Simulation summary

Calculations on MoNiRh (Imm2) with r2SCAN meta-GGA yield a formation energy of -0.1 eV/atom.
With r2SCAN meta-GGA, we obtain for Sr2EuV2O8 (R-3m) a formation energy of -3.1 eV/atom.
With r2SCAN+rVV10, we obtain for KAcCu2Sb2 (P-3m1) a formation energy of -0.7 eV/atom.
With r2SCAN+rVV10, we obtain for Cs3Pb2I2Cl5 (I4/mmm) a formation energy of -1.7 eV/atom.
With r2SCAN meta-GGA, we obtain for Na10O3Br4 (I4/mmm) a formation energy of -1.6 eV/atom.
Calculations on Y6Al2Bi (Immm) with r2SCAN meta-GGA yield a formation energy of -0.4 eV/atom.
With r2SCAN meta-GGA, we obtain for Ti4CuGaN2 (P-6m2) a formation energy of -1.2 eV/atom.
Calculations on Bi2O2S (bismuth oxysulfide) (C2/c) with r2SCAN meta-GGA yield a formation energy of -0.9 eV/atom.
With r2SCAN meta-GGA, we obtain for Ba3MgTc2O9 (P-3m1) a formation energy of -2.5 eV/atom.
With r2SCAN meta-GGA, we obtain for Rb3TlF6 (I4/mmm) a formation energy of -2.5 eV/atom.
With r2SCAN+rVV10, we obtain for C17H12N2 (P-1) a formation energy of 0.1 eV/atom.
With r2SCAN meta-GGA, we obtain for Sc3Zn (Immm) a formation energy of -0.2 eV/atom.
With r2SCAN meta-GGA, we obtain for NaTl2CuF8 (P-1) a formation energy of -2.1 eV/atom.
Calculations on Sr3Fe2ScO9 (P-3m1) with r2SCAN+U yield a formation energy of -2.6 eV/atom.
Calculations on NaLiBaSn (F-43m) with r2SCAN meta-GGA yield a formation energy of -0.5 eV/atom.
With r2SCAN meta-GGA, we obtain for Sr4Au5Ge2 (P2/m) a formation energy of -0.7 eV/atom.